Within r2SCAN on r2SCAN+rVV10 geometries, a Cl atom (in CH3Cl2Si; bonded to Si) of reacted SiMeCl3 (split into CH3Cl2Si (on Ni and Si) and Cl (on Si)) on bare NiSi(010), in the setting Pnma, whose b is the shortest axis (coverage 0.89 per nm²) (remark: the thin slab distorts; the surface is metastable, as it has a lower form; other products may be lower) is found to have a ground-state q_Bader(Cl) of -0.76 e, a Cl Bader charge (core-hole state, incl. hole charge) of -0.05 e and a Bader electrons gained by the adsorbate upon core-hole creation (overestimates the charge transfer) of 0.61.

The reaction SiMe3(NMe2) → C5H14NSi* + H* (by C-H scission; SiMe3(NMe2) = (dimethylamino)trimethylsilane) on clean (110) surface of tungsten (1.13 nm² supercell) was studied in RPBE//r2SCAN+rVV10 (remark: r2SCAN+rVV10 missed its lab check on barriers), where its activation energy from the adsorbed state equals 0.53 eV and its energy of the transition state with respect to the separated reactants equals 1.07 eV.

Within r²SCAN, Cu3 Sn1 (P63/mmc) (relaxed using the r2SCAN functional) is found to have a ρλ along the a axis at constant λ of 9.90 ×10⁻¹⁶ Ω m², a product of bulk resistivity and electron mean free path for current along c, with constant mean free path of 9.83 ×10⁻¹⁶ Ω m² and a ρλ product (constant mean free path, from the direction-averaged conductivity) of 9.87 ×10⁻¹⁶ Ω m².

Within r2SCAN + Boltzmann transport with a constant mean free path, Ni4 Sc3 Si4 (Immm) (r²SCAN geometry, a < b < c setting) (remark: not checked against measurements) is found to have a transverse orbital magnetoresistance Δρ/ρ at Bλ = 100 T nm (averaged over three axes) of 2.4 %, a transverse orbital magnetoresistance Δρ/ρ at Bλ = 1000 T nm (averaged over three axes) of 54 %, an orbital magnetoresistance with field parallel to current (average of three axes, B times mean free path = 100 T nm) of 1.3 % and an orbital magnetoresistance with field parallel to current (average of three axes, B times mean free path = 1000 T nm) of 22 %.

An ordered monolayer of the silanetriol C12H25F3O3Si (O-H* + R-Si(OH)3 → O-Si(OH)2R* + H2O, R = 12,12,12-trifluorododecyl) on (0001)-oriented alpha-quartz SiO2 substrate with 9.7 geminal surface hydroxyls per nm² (2-molecule cell, 3.25 molecules/nm²) was studied in optB88-vdW on rev-vdW-DF2 geometries (remark: not checked against measurements; the silanes aren't cross-linked), where its reaction energy per molecule relative to the uncoated surface and gas-phase molecules (negative = favorable) equals -1.96 eV.

the aqueous cleavage of the Si-N bond of Si(NH2)3-NHSi(CH3)3 (a cluster model of SiCN) by OH⁻ (3 further explicit waters, etchant at 1 mol/L, associative path) was studied in ωB97M-V/C-PCM//B3LYP-D4 (remark: this method missed its lab check; ωB97M-V's Si-N barriers are far below those from measured etch rates), where its maximum Gibbs energy rise from the reactants or any minimum to a later transition state at 25 °C equals 81.7 kJ/mol and its common logarithm of the transition-state theory (TST) rate per bond per second in 1 molar etchant at 25 °C equals -1.5.

Within r2SCAN+rVV10, EtOH adsorbed on a free monolayer of h-BN (adsorbed as the whole molecule, 0.74 per square nanometre) is found to have a net charge of the adsorbed species by Bader partitioning of -0.02 e and an E_vac(after adsorption) − E_vac(before adsorption) of 0.22 eV.

a slab of hexagonal wurtzite Al0.67Sc0.33N(0001) in contact on both sides with the B-terminated surface of short-circuited ZrB2(0001) electrodes (8 cation layers, cation-ordered alloy with the minority species in zigzag chains, AlB2-structured ZrB2 strained into lattice match with the film, sharp-interface monodomain model) was studied in PBEsol on r2SCAN+rVV10 geometries (remark: not checked against measurements), where its E_z in the film (+z along the out-of-plane polarization) equals 5.9 MV/cm.

Substitutional Si on the Sb sublattice at an anti-phase boundary on (110) in Ga1 Sb1 (F-43m) (net charge -1 e) was studied in HSE06 on r2SCAN geometries (VASP) (remark: not checked against measurements), where its segregation energy at the site closest to the fault plane (negative = bound) equals -0.123 eV.

Within PBEsol, the Σ3 [1-10] (110)_1/(114)_2 asymmetric tilt boundary in a bcc Fe bicrystal (remark: the same calculation in r2SCAN missed its lab check; a lower structure may exist; the boundary has opposed moments) is found to have a grain boundary energy per unit area of 1.683 J/m².

Within PBEsol, a vacancy on the bcc Mo(321) surface (larger periodic cell containing 144 sites, ideal bulk-truncated surface) (remark: the same calculation in r2SCAN missed its lab check on pure metals' adatoms; a lower path may exist) is found to have an energy barrier to migration at right angles to [-111] of 2.57 eV.

Within LC-ωPBE-D3(BJ)/SMD//B3LYP-D4 with no outer waters, the aqueous conversion of [ScCl(OH)(H2O)4]⁺ (octahedral, singlet) to [ScCl(OH)(H2O)5]⁺ (pentagonal bipyramidal, singlet) (mass-balanced with liquid-phase water) (remark: not checked against measurements) is found to have a standard-state Gibbs free energy change (25 °C) of 23.5 kJ/mol.

The etch step (*Si)2(*SiH)SiF + H2O(g) → (*Si)(*SiH)SiF(OH) + *SiH (H2O breaking the Si-Si back bond) on H-terminated Si(100)-(2×1), one H per dimer atom (1.18 nm² surface cell) was studied in HSE06-D3(BJ)//r2SCAN+rVV10 (remark: not checked against measurements), where its binding energy of the reactant on the surface before reaction (negative if bound) equals -0.31 eV and its energy of the product relative to the separated reactants equals -0.26 eV.

Within r2SCAN+rVV10, an interstitial sulfur atom inside an isolated WS2 monolayer (2H polytype) with both in-plane lattice constants expanded by 4% is found to have a favored charge state with the Fermi energy at the gap centre of 0.00 e.

A surface F atom (bonded to 2 Al; level with the surface's top heavy atom; one of 21 alike) of fluorinated α-Al2O3(0001) surface with 15.3 bridging F atoms per nm² was studied in r2SCAN+rVV10, where its min. F-Al bond distance equals 1.76 Å and its largest bond length d(F–Al) equals 1.84 Å.

Within r2SCAN+rVV10//rev-vdW-DF2, decomposition of adsorbed CCHCHCHC to adsorbed CHCHC and adsorbed CHC on the Ru(0001) surface (remark: the same calculation in rev-vdW-DF2 missed its lab check) is found to have an E_TS − E_IS, with the adsorbed reactant as initial state of 1.73 eV.

Within r2SCAN with semicore states, an O atom (bonded to 3 In and 1 Ga at 1.86 to 2.31 Å) in a-In-Ga-O (cation ratio In:Ga = 1:1) (melt-quench model no. 3, without defects) (remark: such values missed their lab check; a learned potential made the glass) is found to have a nuclear quadrupole coupling constant C_Q of ¹⁷O of -1.99 MHz.

a single Pd adatom on the Pt(110) surface was studied in RPBE (remark: the same calculation in r2SCAN+rVV10 missed its lab check on barriers), where its lowest hopping diffusion barrier equals 0.630 eV, its adatom migration barrier for hopping in the second most favorable direction equals 1.112 eV and its E_a for exchange with a surface atom equals 0.805 eV.

Within r2SCAN+rVV10, rutile TiO2 with 1 La for Ti and 1 P for Ti in 8 formula units (lowest arrangement found, stress-free, space group P1) (remark: not checked against measurements; the rutile cell is partly reconstructed) is found to have an O contribution to the valence band maximum of 0.95, a fraction of Ti character at the bottom of the conduction band of 0.92 and a fraction of O character at the bottom of the conduction band of 0.07.

Within ωB97M-V/SMD//B3LYP-D4 with 12 explicit outer waters plus a DLPNO-CCSD(T) correction found without them, the aqueous equilibrium [Al(H2O)6]³⁺ + C4H5NO4²⁻ ⇌ [Al(C4H5NO4)(H2O)3]⁺ + 3 H2O (ligand, in any protonation state: iminodiacetate) (remark: the same calculation in ωB97M-V/SMD missed its lab check; the method's mean absolute error on like measurements is 2.3 log units; a structure keeps a stray imaginary mode) is found to have a common logarithm of the equilibrium binding constant at 25 °C of 15.5.

Be-doped monoclinic HfO2 (P21/c) with Be on 6.25% of cation sites and charge-compensating vacancies on 3.12% of O sites (zero stress, one Hf30Be2O62 special quasirandom structure (SQS)) was studied in PBEsol (remark: not checked against measurements), where its pseudocubic short-axis length equals 5.109 Å, its intermediate-length cell edge in the pseudocubic setting equals 5.139 Å and its maximum pseudocubic lattice parameter equals 5.293 Å.

Mo1 Si2 (I4/mmm) (C11b structure, uniaxial [001] tension superimposed on a constant hydrostatic tensile stress of 2 GPa, other stress components relaxed, stress and strain relative to the hydrostatic state) was studied in r²SCAN (remark: past the first instability in r2SCAN), where its d_min(Mo–Si) at peak stress (neighbor pairs of the unstrained lattice) equals 2.63 Å, its largest separation of initially neighbouring molybdenum and silicon atoms at the highest stress reached equals 3.20 Å, its shortest interatomic distance d(Si–Si) at the highest stress for pairs that were neighbours before straining equals 2.82 Å and its maximum Si-Si distance at maximum stress among pairs that are neighbors at zero strain equals 2.85 Å.

A Cd dopant on a Zr site in m-ZrO2 (charge -2, atom: Zr with 7 O at 1.96 to 2.31 Å, 3.9 Å from the defect) was studied in r2SCAN ΔSCF (remark: such values missed their lab check, which had only other elements), where its ΔE_B(Zr 3d) relative to the perfect crystal equals -0.54 eV, its initial-state component of the zirconium 3d XPS chemical shift, referenced to the defect-free host equals -0.55 eV and its final-state contribution to the Zr 3d core-level shift relative to the perfect crystal equals 0.01 eV.

The Sn-N pair (Sn_Hf–N_i) in monoclinic HfO2 (P21/c) (q = -3, 3-fold coordinated O site, host O–Hf bond lengths 2.04–2.14 Å) was studied in r²SCAN, where its mean Bader charge on 2 O atoms at 3.7 Å from the defect centre equals -1.35 e, its atoms-in-molecules (AIM) charge of one hafnium atom 3.8 Å from the defect's center equals 2.64 e, its atoms-in-molecules (AIM) charge of one oxygen atom 4.1 Å from the defect's center equals -1.35 e and its atoms-in-molecules (AIM) charge of one oxygen atom 5.9 Å from the defect's center equals -1.35 e.

The N-N pair (N_O–N_O) in hexagonal La2O3 (minimum-energy configuration at every charge state) was studied in HSE06 (remark: the pair may not be bound; not checked against measurements), where its (2−/2+) level relative to the valence band maximum equals 3.00 eV, its pressure derivative of the (+2/-2) level position above the valence-band maximum equals -13 meV/GPa and its d[E_C − ε(+2/-2)]/dP equals 18 meV/GPa.

Within (RPA+rSE)@PBEsol//r2SCAN+rVV10, the reaction O(surface) + 2 HF(g) → 2 F(surface) + H2O(g) on F-substituted β-Ga2O3(010) (rearranged, initially clean, 10.2 O replaced per nm², 2 F per replaced O) (1.37 nm² surface cell) (remark: not checked against measurements; a rebuilt layer, which a real surface needn't reach) is found to have a coverage-averaged reaction energy, 0 → this coverage of -1.63 eV.

The reaction O-H* + MoO2Cl2 → O-MoO2Cl* + HCl at a full inhibitor layer of 3-hexyne (bound by hexyne + H* → C6H11*; 2.7 per nm²) on a-TiO2 with an OH site density of 4.1 sites/nm² (in-plane cell area 1.46 nm², pressure of the gas 10 Pa) was studied in transition-state theory on optB88-vdW//r2SCAN+rVV10 (remark: not checked against measurements; an unconfirmed saddle; one patch of a glass that a learned potential made; the separated products may be too high; with estimated vibrations), where its log10(r_net / s⁻¹) per site at 250 °C, competing reactions neglected equals 3.1, its log10(r_net / s⁻¹) per site at 400 °C, competing reactions neglected equals 2.8 and its log10(r_net / s⁻¹) per site at 550 °C, competing reactions neglected equals 2.6.

A Li interstitial defect in C-type Y2O3 was studied in HSE06 (remark: this charge state isn't settled), where its minimum Li–O interatomic distance in charge state +1 equals 1.84 Å and its minimum Li–O interatomic distance in charge state -1 equals 1.81 Å.

Within HSE06, the vacancy-vacancy pair (Vac_Si–Vac_Si) in 4H-SiC (both defects at cubic (k) sites of the Si sublattice, net magnetic moment 2 μB when the charge is 0 and 3 μB when it is -1) (remark: the same atoms are lower as another defect; the spin is unsure; may be a broken-symmetry spin state; such values missed their lab check) is found to have a spectral width of the emission at T = 0 K (e⁻ capture, initial q = 0) of 0.33 eV and an emission bandwidth at 0 K for hole capture by a center of charge -1 of 0.41 eV.

Within CCSD(T)//ωB97X-D3(BJ), the gas-phase DEA reaction WH2F2 + e⁻ → WHF2⁻ + H (remark: not checked against measurements; a ground state's spin is unsure) is found to have a thermochemical reaction threshold ΔE(0 K) of 1.71 eV.

Within r²SCAN, an O atom (bonded to 3 Ga; 2.71 Å from the defect) at an O vacancy holding one H (charge +1; as H on metal; the missing O was bonded to 1 In, 2 Ga and 1 Zn; nearest metals Zn at 2.0 Å, Ga at 2.2 Å, In at 2.3 Å, Zn at 3.3 Å and Ga at 3.4 Å) in amorphous InGaZnO4 (remark: not checked against measurements; a learned potential made the glass; includes a lasting rearrangement of the glass; without the cell's charged background, about 0.2 eV higher per unit of positive charge; with the core hole its sign may differ) is found to have an initial-state oxygen 1s core-electron binding energy minus its mean value in the film without defects of 1.10 eV and an O 1s binding energy shift without final-state effects, relative to the same atom in the absence of the defect of 0.37 eV.

the aqueous cleavage of the Si-N bond of Si(NHSiH3)2F-NHSiH3 (a cluster model of silicon nitride) by acid hydrolysis with H3O⁺ (3 further explicit waters, etchant at 1 mol/L, associative path) was studied in LC-ωPBE-D3(BJ)/SMD//B3LYP-D4 (remark: this method missed its lab check), where its free energy of the pre-reaction complex with respect to the isolated reactants at 25 °C equals 35.1 kJ/mol, its activation free energy from the separated reactants to the first transition state (Si–O bond formation) at 25 °C equals 50.2 kJ/mol, its Gibbs energy change from the separated reactants to the first intermediate (adduct) at 25 °C equals 26.1 kJ/mol, its TS2 free energy referenced to the free reactants (H-transfer step, T = 25 °C) equals 36.9 kJ/mol, its ΔG(IM2) relative to isolated reactants (adduct, T = 25 °C) equals 25.3 kJ/mol and its ΔG‡ for H transfer via TS3 measured from the separated reactants at 25 °C equals 35.9 kJ/mol.